Q: What does rev-vdW-DF2 give for Hg2SeS [#115]?
A: The G_Hill is 11.14 GPa, the E_VRH is 31.06 GPa, the elastic stiffness constant C11 is 69.91 GPa, the elastic stiffness constant C12 is 31.28 GPa, the elastic stiffness constant C13 is 44.38 GPa and the elastic stiffness constant C33 is 56.90 GPa.

Q: What does PET-OMat-S (machine-learned potential) give for Co2Ni3Si10 [#71]?
A: The formation energy is -0.42 eV atom⁻¹.

Q: What does r²SCAN+D3(BJ)-ATM give for delta-TiN (+2% uniaxial strain along [001], other dimensions held) (remark: without LO-TO splitting)?
A: The top zone-centre optical mode is 527 1/cm.

Q: What does PBE give for ZrTi2N3 [Immm]?
A: The calculated VBM–CBM gap is 0.00 eV.